crystal & case & method & remark & quadrupole coupling C_Q of ¹¹⁵In [MHz] \\
\hline
a-InGaZnO4 model prepared by cooling at 3 K/ps & In atom (bonded to 6 O at 2.14 to 2.34 Å), sample 2, generated by quenching, no defect introduced & LAK on r2SCAN geometries & such values missed their lab check, which had only other elements; a learned potential made the glass & 195 \\